DFT results

r2SCAN, from the optical spectrum gives LiAu₂Zn (space group Fm-3m) a plasma energy of the free electrons of 8.78 eV.